Calculated properties

| Formula | Case | Method | Remark | Result |
|---|---|---|---|---|
| H-covered Ge(111) with one adatom bound to each topmost Ge | etch step (*Ge)3GeH + NF2(g) → (*Ge)3Ge• + NHF2(g) (NF2• taking H), 1.25 nm² slab model | transition-state theory on HSE06-D3(BJ)//r2SCAN+rVV10 with a ωB97M-V cluster correction | r2SCAN+rVV10 missed its lab check on barriers; semilocal DFT tends to lower or remove radicals' barriers | log10 of the rate of crossing the barrier in s⁻¹ (from the gas at 1 Torr, per free site, 25 °C) -4.4; log10 of the rate of crossing the barrier in s⁻¹ (from the gas at 1 Torr, per free site, 250 °C) -1.3; log10 of the rate of crossing the barrier in s⁻¹ (from the gas at 1 Torr, per free site, 600 °C) 0.5; log10 of the rate constant of crossing the barrier in s⁻¹ (from the adsorbed state, 25 °C) 4.2 |
| amorphous SiO2 with a surface OH concentration of 4.1 × 10¹⁴ cm⁻² | etch step (*O)3SiF + CF2(g) → (*O)2SiF-CF2-*O (CF2 inserting into the Si-O back bond), one Si whose initial neighbour distances are F 1.58, O 1.60, O 1.61, O 1.63 Å, with the 1.60 Å bond the one that breaks, in a 1.45 nm² cell | transition-state theory on rev-vdW-DF2//r2SCAN+rVV10 | r2SCAN+rVV10 missed its lab check on barriers; one patch of a glass that a learned potential made; one site of one small amorphous model; the reference surface relaxed to a lower form; the surface is metastable, as it has a lower form | log10 of the rate of crossing the barrier in s⁻¹ (from the gas at 1 Torr, per free site, 25 °C) -6.8; log10 of the rate of crossing the barrier in s⁻¹ (from the gas at 1 Torr, per free site, 250 °C) -3.6; log10 of the rate of crossing the barrier in s⁻¹ (from the gas at 1 Torr, per free site, 600 °C) -1.8; log10 of the rate constant of crossing the barrier in s⁻¹ (from the adsorbed state, 25 °C) 2.2 |
| (0001) face of β-Si3N4 bearing 6.0 NH2 and 6.0 NH per 100 Å² | reaction N-H* + AlHMe2 → N-AlMe2* + H2 (first ligand exchange), lateral cell size 1.50 nm² | transition-state theory on HSE06-D3(BJ)//r2SCAN+rVV10 with a ωB97M-V cluster correction | r2SCAN+rVV10 missed its lab check on barriers | log10 of the rate of crossing the barrier in s⁻¹ (from the gas at 1 Torr, per free site, 400 °C) 1.6; log10 of the rate constant of crossing the barrier in s⁻¹ (from the adsorbed state, 100 °C) -4.0; log10 of the rate constant of crossing the barrier in s⁻¹ (from the adsorbed state, 200 °C) -0.4; log10 of the rate constant of crossing the barrier in s⁻¹ (from the adsorbed state, 300 °C) 1.9; log10 of the rate constant of crossing the barrier in s⁻¹ (from the adsorbed state, 400 °C) 3.5 |
| H-terminated 3C-SiC(001)-(2×1) | reaction SiCl2(g) + H* → SiHCl2* (insertion in a surface bond) at a surface Si atom, lateral cell area of 1.52 nm² | transition-state theory on HSE06-D3(BJ)//r2SCAN+rVV10 | not checked against measurements | log10 of the rate of crossing the barrier in s⁻¹ (from the gas at 1 Torr, per free site, 1100 °C) 1.6; log10 of the rate of crossing the barrier in s⁻¹ (from the gas at 1 Torr, per free site, 1350 °C) 1.7; log10 of the rate of crossing the barrier in s⁻¹ (from the gas at 1 Torr, per free site, 1600 °C) 1.7; log10 of the rate constant of crossing the barrier in s⁻¹ (from the adsorbed state, 1100 °C) 9.9; log10 of the rate constant of crossing the barrier in s⁻¹ (from the adsorbed state, 1350 °C) 10.2; log10 of the rate constant of crossing the barrier in s⁻¹ (from the adsorbed state, 1600 °C) 10.4 |
| H-covered Si(110) with one adatom bound to each topmost Si | etch step Br2(g) → Br (on a further Si) + Br (on the site's own Si), with the surface's Si-Si parted, and Si-H formed (the first reaction of Br2 near the Si-H end group's bond of (*Si)(*SiH)2SiH), 1.25 nm² slab model | transition-state theory on rev-vdW-DF2//r2SCAN+rVV10 | r2SCAN+rVV10 missed its lab check on barriers; a lower path may exist; another bond may react more easily | log10 of the rate of crossing the barrier in s⁻¹ (from the gas at 1 Torr, per free site, 25 °C) -4.7; log10 of the rate of crossing the barrier in s⁻¹ (from the gas at 1 Torr, per free site, 250 °C) -1.4; log10 of the rate of crossing the barrier in s⁻¹ (from the gas at 1 Torr, per free site, 600 °C) 0.5; log10 of the rate constant of crossing the barrier in s⁻¹ (from the adsorbed state, 25 °C) 0.6; log10 of the rate constant of crossing the barrier in s⁻¹ (from the adsorbed state, 250 °C) 6.0; log10 of the rate constant of crossing the barrier in s⁻¹ (from the adsorbed state, 600 °C) 8.8 |
| clean GaAs(110) surface under +3.0% in-plane strain | reaction AsH3(g) → AsH2* + H* (dissociative adsorption; AsH2 goes to the Ga atom and H to the As atom) at two bonded surface atoms (bare Ga and bare As), lateral cell area of 1.44 nm² | transition-state theory on ωB97M-V//r2SCAN+rVV10 | r2SCAN+rVV10 missed its lab check on barriers | log10 of the rate of crossing the barrier in s⁻¹ (from the gas at 1 Torr, per free site, 400 °C) -3.3; log10 of the rate of crossing the barrier in s⁻¹ (from the gas at 1 Torr, per free site, 550 °C) -2.2; log10 of the rate of crossing the barrier in s⁻¹ (from the gas at 1 Torr, per free site, 700 °C) -1.4; log10 of the rate constant of crossing the barrier in s⁻¹ (from the adsorbed state, 400 °C) 2.2; log10 of the rate constant of crossing the barrier in s⁻¹ (from the adsorbed state, 550 °C) 4.1; log10 of the rate constant of crossing the barrier in s⁻¹ (from the adsorbed state, 700 °C) 5.4 |
| clean Si0.5Ge0.5(100)-p(2×2) with buckled dimers | etch step CH3F(g) → CH3 (on 1 Ge) + F (on 1 Si) (CH3F breaking its C-F bond), 1.22 nm² slab model | transition-state theory on r2SCAN+rVV10 | not checked against measurements; one random arrangement of the alloy | log10 of the rate of crossing the barrier in s⁻¹ (from the gas at 1 Torr, per free site, 250 °C) 4.4; log10 of the rate of crossing the barrier in s⁻¹ (from the gas at 1 Torr, per free site, 600 °C) 3.8; log10 of the rate constant of crossing the barrier in s⁻¹ (from the adsorbed state, 25 °C) 9.8; log10 of the rate constant of crossing the barrier in s⁻¹ (from the adsorbed state, 250 °C) 10.9; log10 of the rate constant of crossing the barrier in s⁻¹ (from the adsorbed state, 600 °C) 11.6 |
| unpassivated, adsorbate-free Ge(001) surface, 2×1 | reaction SiHCl3(g) → SiCl3* + H* (dissociative adsorption; SiCl3 goes to the Sn atom and H to the Ge atom) at the two atoms of one dimer (bare Ge and bare Sn), lateral cell area of 2.56 nm² | transition-state theory on r2SCAN+rVV10 | this method missed its lab check on barriers | log10 of the rate of crossing the barrier in s⁻¹ (from the gas at 1 Torr, per free site, 300 °C) -2.3; log10 of the rate of crossing the barrier in s⁻¹ (from the gas at 1 Torr, per free site, 400 °C) -1.8; log10 of the rate of crossing the barrier in s⁻¹ (from the gas at 1 Torr, per free site, 500 °C) -1.4; log10 of the rate constant of crossing the barrier in s⁻¹ (from the adsorbed state, 300 °C) 5.2; log10 of the rate constant of crossing the barrier in s⁻¹ (from the adsorbed state, 400 °C) 6.2; log10 of the rate constant of crossing the barrier in s⁻¹ (from the adsorbed state, 500 °C) 6.9 |